IrCuAl₂ in P3m1; LDA; average DOS within approximately ±0.2 eV of the Fermi level 0.402 states/eV per atom; ⟨v_F⟩ 6.483 10⁵ m/s